Calculated properties

compound	space group	system	method	remark	result
B5P3AsSb	R3m	Ge_P (site 3 of 3), 1 in 12	r²SCAN	-	substitution energy 1.55 eV
Nb2TiC3	C2/m	neutral Ti_Nb (site 2 of 3), 36-atom cell, from the pure elements	PET-OMat-S (machine-learned potential)	-	formation energy -0.77 eV
ordered In0.5Ga0.5Se	C2/m	2D sheet, 1 layer	r2SCAN+D3(BJ)	-	electron affinity 3.96 eV
GeS2	I-42d	Be substituting for Ge, 1 in 10	PBEsol	-	substitution energy 1.34 eV
ordered In0.5Al0.5P0.625Sb0.375	Pm	neutral P_Sb (next to 1 Al and 3 In), 64-atom cell, from the pure elements	AM05	doubtful: it includes the strain energy of another functional's geometry	formation energy -0.60 eV
WTiSi2C4	P3m1	(11-20) surface, 7.9 Å film	HSE12s	-	theoretical band gap 0.00 eV
Pt5PdGe2Si	Amm2	(010) surface, 5.7 Å film	PBEsol	-	theoretical band gap 0.00 eV
SrLaAsS	R3m	-	r²SCAN	-	electron effective mass 0.36 electron masses